Q: What does DFT-r2SCAN give for Fe6Pd5Pt (Immm)?
A: The mean atomic volume is 14 Å^3/atom.

Task: estimate the DFT-r2SCAN result for PbEr2S4 (Pnma).
Answer: mean atomic volume 24 Å^3/atom

Task: estimate the DFT-r2SCAN result for SrMg2Pt2 (I4/mmm).
Answer: mean atomic volume 22 Å^3/atom

Task: estimate the r²SCAN+rVV10 result for C10H8CdCl2I2N2 (P21/c).
Answer: mean atomic volume 15 Å^3/atom